Relaxed structures from a DFT study of Cr on Sn's site in SnO2 (P42/mnm)

They can include metastable forms, forms that only their symmetry keeps from distorting, and reference structures, such as a clean host or a free molecule. Many lattices were held, and may come from another functional. Learned potentials proposed many of the starting structures, and made any amorphous part.

A supercell with the defect (1 Cr, 80 O and 39 Sn atoms, charge -1, net moment 3 μB), relaxed in HSE06:
120
Lattice="9.5191 -4.7596 -6.4013 -4.7596 -9.5191 6.4013 -9.5191 4.7596 -6.4013" pbc="T T T"
O 0.904 -0.908 -11.244
Sn 0 0 -9.651
O 1.444 -3.302 -9.602
O -1.463 -1.453 -9.595
O -3.296 1.458 -9.6
O -3.833 -5.675 -8.003
O -0.933 -3.839 -8
O 3.823 -3.835 -8.001
Sn -2.39 -2.373 -8.006
Sn 2.364 -2.377 -8.004
O -3.852 -0.913 -7.996
O 0.915 -0.919 -8.011
O -5.698 0.939 -8.007
O -3.325 -8.09 -6.402
O -1.461 -6.231 -6.401
O 3.301 -6.216 -6.401
Sn -4.759 -4.761 -6.401
Sn -0.016 -4.766 -6.401
Sn 4.759 -4.75 -6.401
O -3.306 -3.297 -6.401
O 1.443 -3.302 -6.401
O 6.199 -3.285 -6.401
O -1.466 -1.456 -6.402
O -6.227 -1.449 -6.401
Sn -4.78 0.027 -6.401
Sn 0 0 -6.401
O -8.052 1.435 -6.401
O -3.296 1.462 -6.401
O -5.663 -8.611 -4.843
O -0.913 -8.609 -4.798
O 3.839 -8.598 -4.803
Sn -7.1 -7.172 -4.807
Sn -2.408 -7.178 -4.82
Sn 2.38 -7.139 -4.802
Sn 7.168 -7.101 -4.82
O -3.833 -5.675 -4.8
O 0.92 -5.681 -4.803
O 5.672 -5.67 -4.798
O -5.672 -3.826 -4.798
O -0.932 -3.838 -4.803
O 3.823 -3.835 -4.801
Sn -7.139 -2.38 -4.8
Sn -2.39 -2.373 -4.797
Sn 2.364 -2.377 -4.799
O -8.607 -0.933 -4.798
O -3.852 -0.913 -4.806
O 0.914 -0.919 -4.791
O -5.699 0.939 -4.796
Sn -7.179 2.413 -4.807
O -1.463 -10.977 -3.199
Sn 0.009 -9.534 -3.198
Sn 4.773 -9.513 -3.203
O -3.297 -8.066 -3.194
O 1.463 -8.066 -3.201
O 6.222 -8.047 -3.216
O -6.203 -6.217 -3.201
O -1.462 -6.232 -3.216
O 3.297 -6.213 -3.202
Sn -9.511 -4.774 -3.204
Sn -4.746 -4.753 -3.198
Sn -0.013 -4.766 -3.203
Sn 4.751 -4.745 -3.198
O -8.056 -3.306 -3.2
O -3.297 -3.287 -3.186
O 1.444 -3.302 -3.2
O -10.982 -1.472 -3.186
O -6.222 -1.453 -3.2
O -1.463 -1.453 -3.208
Sn -9.532 -0.006 -3.198
Sn -4.768 0.015 -3.204
Sn 0 0 -3.152
O -3.296 1.458 -3.202
Sn 2.419 -11.932 -1.594
O 0.939 -10.458 -1.605
O -5.674 -8.6 -1.61
O -0.907 -8.606 -1.595
O 3.847 -8.586 -1.603
Sn -7.123 -7.142 -1.602
Sn -2.369 -7.147 -1.604
Sn 2.38 -7.139 -1.601
O -8.583 -5.684 -1.6
O -3.827 -5.68 -1.598
O 0.912 -5.693 -1.603
O -10.432 -3.849 -1.604
O -5.68 -3.838 -1.599
O -0.926 -3.844 -1.601
Sn -11.927 -2.418 -1.581
Sn -7.139 -2.38 -1.6
Sn -2.352 -2.341 -1.582
Sn 2.34 -2.347 -1.594
O -8.599 -0.922 -1.598
O -3.847 -0.91 -1.604
O 0.903 -0.908 -1.559
O -1.463 -10.981 0
O 3.293 -10.955 0
Sn 0.02 -9.546 0
O -3.294 -8.063 0
O 1.467 -8.07 0
O -10.959 -6.234 0
O -6.202 -6.217 0
O -1.453 -6.223 0
Sn -9.519 -4.769 0
Sn -4.744 -4.753 0
Sn -0.001 -4.758 0
O -8.06 -3.303 0
O -3.298 -3.287 0
O -1.434 -1.429 0
Cr 0 0 0
O 0.939 -10.458 1.606
O -5.674 -8.6 1.61
O -0.907 -8.606 1.595
Sn -7.123 -7.142 1.603
Sn -2.369 -7.147 1.604
O -8.582 -5.684 1.6
O -3.827 -5.68 1.599
O -0.926 -3.844 1.601
O -1.464 -10.977 3.199
O -3.297 -8.066 3.194
O -6.203 -6.217 3.201
O -5.664 -8.612 4.843
